Simulation summary

rhombohedral Sb2Te3 (space group R-3m), under biaxial strain of +3% in the (0001) plane | PBE+D3(BJ) | energy relative to the unstrained cell 11.62 meV/atom | mean in-plane stress, positive in tension 1.920 GPa
Cs2Pt3S2Se2 (space group Fmm2) | SevenNet-l3i5 (machine-learned potential) | lowest optical phonon at the zone centre (negative if imaginary) 37.93 cm⁻¹
gamma-Li3BN2 | PBEsol | theoretical smallest direct gap 3.239 eV
rhombohedral CsO3Cl (space group R3m) | PBE | lattice constant a 6.482 Å | density 3.334 g/cm³ | mean distance to the nearest neighbour 1.869 Å | shortest distance from Cl to its first shell of neighbours 1.510 Å | longest distance from Cl to its first shell of neighbours 1.510 Å; vs experiment: a = 6.424, c = 8.254 Å, density = 3.57 g/cm³ (hexagonal, 298 K)
PbTiO3 (space group Amm2) | PBE0 | theoretical smallest direct gap 4.433 eV
monoclinic Sn2PbSi5 (space group Pm), under biaxial strain of +3.6% in the (001) plane | PBEsol | density of states within about 0.2 eV of the Fermi level 0.053 states/eV per atom
tetragonal ordered ZnSe0.25Te0.75 (space group I-42m) | PET-MAD-S 1.6 (machine-learned potential) (remark: without LO-TO splitting) | highest zone-center phonon frequency 201 cm-1
tetragonal Bi2OTe2 (space group P4/nmm), with the lattice vectors of Bi2OSe2 | rev-vdW-DF2 | theoretical band gap 0.41 eV